First-principles data

The point defect Vac_{O} in Li2NaBO3 (P21/m, monoclinic) was studied in r²SCAN, against HSE06's band edges, where its donor level below the CBM equals 2.90 eV and its ionisation energy of the defect's deepest level with respect to the closer band edge equals 2.90 eV.